Calculated properties

- rhombohedral CTaTi [R-3m], dilute Cu impurity: DFT (r2SCAN) heat of solution of Cu 2.12 eV, heat of solution of Cu at saturation 2.30 eV, change of volume by one atom of Cu -2.5 Å³, excess of the heat at saturation over that from the element 0.18 eV
- orthorhombic CMoW [Pca21], dilute Cu impurity: DFT (r2SCAN) heat of solution of Cu 1.29 eV, heat of solution of Cu at saturation 1.29 eV, change of volume by one atom of Cu -1.7 Å³, excess of the heat at saturation over that from the element 0.00 eV
- hexagonal C7Ti3W4 [P63/mmc], dilute Cu impurity: DFT (r2SCAN) heat of solution of Cu 3.60 eV, heat of solution of Cu at saturation 3.60 eV, change of volume by one atom of Cu -0.1 Å³, excess of the heat at saturation over that from the element 0.00 eV
- tetragonal TaW4 [I4/m], dilute Cu impurity: DFT-PBEsol heat of solution of Cu 1.87 eV, heat of solution of Cu at saturation 1.87 eV, change of volume by one atom of Cu -2.6 Å³, excess of the heat at saturation over that from the element 0.00 eV